| crystal | space group | theory | E_form [eV per atom] |
|---|---|---|---|
| Y4Ni2Pd | I-42d, No. 122 | DFT-r2SCAN | -0.4 |
| Pd3Cu3Ag | P63/m, No. 176 | DFT-r2SCAN | 0.0 |
| Ce4Ga2O4S5 | P1, No. 1 | DFT-r2SCAN | -2.5 |
| MgRhSi | P4/nmm | DFT-r2SCAN | -0.7 |
| Mg9Ge5 | R-3, No. 148 | DFT-r2SCAN | -0.3 |
| Sc2Ni3Ge4 | Cmce, No. 64 | DFT-r2SCAN | -0.6 |
| Ra2MgUO6 | Fm-3m, No. 225 | DFT-r2SCAN | -3.2 |
| AgAu2 | Cmcm | DFT-r2SCAN | -0.1 |
| Sr6Ge2ON | Fm-3m, No. 225 | r²SCAN+rVV10 | -1.2 |
| Y2NiIr | Fm-3m, No. 225 | DFT-r2SCAN | -0.6 |
| CdAu2F12 | C2/c | DFT-r2SCAN | -1.3 |
| MnInGaS4 | R3m, No. 160 | r²SCAN+rVV10 | -0.8 |
| La4Bi3Se | P2/c, No. 13 | r²SCAN+rVV10 | -1.5 |
| ScMgHfZr3 | P21/m | DFT-r2SCAN | 0.1 |
| Sr5AuZn4 | P4/mmm, No. 123 | DFT-r2SCAN | -0.3 |
| PtCu14Au | Amm2, No. 38 | DFT-r2SCAN | 0.0 |